Calculated properties

## Sc2O3 (R-3c)
Boltzmann equation in r2SCAN results
off-diagonal fraction κOD/κL at room temperature (BTE, r2SCAN): 3 %
lattice thermal conductivity (κxx + κyy + κzz)/3 at room temperature in r2SCAN: 15.5 W/(m·K)
highest-to-lowest directional ratio of lattice thermal conductivity κl at room temperature obtained by solving the BTE with r2SCAN force constants: 1.00
300 K lattice thermal conductivity (LTC) in the lowest-κ direction from r2SCAN Boltzmann transport calculations: 15.52 W/(m·K)
average phonon linewidth-to-frequency ratio at room temperature from the Boltzmann transport equation with r2SCAN: 1.4 %
experiment: Sc2O3 (cubic, Ia-3): thermal conductivity = 18 W/(m K)